formula  space group  case  method  remark  surface energy per unit area [J m⁻²]
ZrIn2Ga  I4/mmm  (100) surface, 8.2 Å film  r2SCAN  -  1.35
Ca2CdSb2  Pnma  (100) surface, 10.7 Å film  HSE03  doubtful: it includes the strain energy of another functional's geometry  0.41
CaCoNi2Ga4(11-20)  R-3m, No. 166  t_film = 4.0 Å  MACE-MPA-0 (machine-learned potential)  -  1.07
Zr4CoAg(101)  P4/mcc, No. 124  t_film = 8.3 Å  PBEsol  -  1.78
AuSnBi(110)  F-43m, No. 216  t_film = 9.7 Å  PBEsol  -  0.54
CuSn2(111)  Fm-3m, No. 225  t_film = 14.8 Å  HSEsol  doubtful: it includes the strain energy of another functional's geometry  0.61
FeAsSe(010)  P21/c, No. 14  t_film = 14.5 Å  PBEsol  -  1.33
Ta4NiP  P4/mcc  (101) surface, 5.7 Å film  r2SCAN+rVV10  -  2.98
MgHg4STe4(100)  I-4m2, No. 119  t_film = 9.1 Å  r2SCAN+D3(BJ)-ATM  -  0.27
AgCuF6(11-20)  R-3, No. 148  t_film = 7.9 Å  PBEsol+U  doubtful: it includes the strain energy of another functional's geometry  0.36
NbRh3(111)  Pm-3m, No. 221  t_film = 11.1 Å  SevenNet-l3i5 (machine-learned potential)  -  1.69
AgIn(10-10)  P6/mmm, No. 191  t_film = 8.2 Å  HSE06  doubtful: it includes the strain energy of another functional's geometry  0.47